Simulation summary

formula	case	theory	remark	result
interstitial H in amorphous In-Al-Zn-O with an In:Al:Zn atomic ratio of 3:1:2	model 2 (154 atoms/cell), Fermi level at EC, reservoir ½H2	HSE06	a learned potential made the glass; not checked against measurements; includes a lasting rearrangement of the glass	formation energy E_f at the most favorable site for OH with two neighboring trapped electrons at charge -1 -0.21 eV
H interstitial in low-density amorphous InGaZnO4 (5.53 g/cm³)	model 6 (168 atoms/cell), Fermi level at EC, reservoir ½H2	DD-PBE0	a learned potential made the glass; not checked against measurements	formation energy E^f[X^q] of the lowest-energy site, q = +1 -0.42 eV
H interstitial in amorphous Ga-Zn-O (Ga:Zn = 1:5)	model 2 (150 atoms/cell), Fermi level at EC, reservoir ½H2	HISS	a learned potential made the glass; not checked against measurements; includes a lasting rearrangement of the glass	formation energy E_f at the most favorable site for OH with two neighboring trapped electrons at charge -1 -0.26 eV
interstitial H in amorphous In-Ga-Zn oxide (In:Ga:Zn = 2:2:1)	168-atom sample no. 6, Fermi level at the conduction band minimum, against ½H2	HSE06	a learned potential made the glass; not checked against measurements; includes a lasting rearrangement of the glass	formation energy E_f at the most favorable site for OH with two neighboring trapped electrons at charge -1 -0.06 eV
interstitial H in amorphous In-Sn oxide (In:Sn = 9:1)	153-atom sample no. 4, Fermi level at the conduction band minimum, against ½H2	HISS	a learned potential made the glass; not checked against measurements; includes a lasting rearrangement of the glass	formation energy E_f at the most favorable site for OH with two neighboring trapped electrons at charge -1 0.68 eV
H_i in a-SnO2	model 1 (156 atoms/cell), Fermi level at EC, reservoir ½H2	HSE06	a learned potential made the glass; not checked against measurements	formation energy E^f[X^q] of the lowest-energy site, q = +1 -1.82 eV; energy of formation at the most favourable site (charge -1, only the hydride included at -1) 0.76 eV
missing oxygen atom in amorphous Ga-Zn oxide with an Ga-to-Zn atomic ratio of 1:1	model 5 (162 atoms/cell), Fermi level at EC, reservoir ½O2	HISS	a learned potential made the glass; not checked against measurements	formation energy E^f[X^q] of the lowest-energy site, q = +2 4.29 eV